DFT results

Rb₂OsF₈ (Imm2, no. 44) was studied in DFT-r2SCAN, where its me* equals 10.00 m_e. Within r2SCAN+rVV10, K₄Ag₃Cl₁₀ (I4/mmm, no. 139) is found to have a L* (CIELAB colour) of 41, a CIELAB red-green coordinate a* of 22, a CIELAB b* of 40 and a CIELAB chroma C* of 46.